First-principles data

LiMgAs (F-43m)
functional: r²SCAN
lattice parameter a: 6.155 Å
D_calc: 3.024 g/cm^3
mean distance to the closest neighbouring atom: 2.665 Å
average distance between Mg and its 4 nearest neighbours: 2.665 Å
expt.: a = 6.181 Å (MgAgAs type)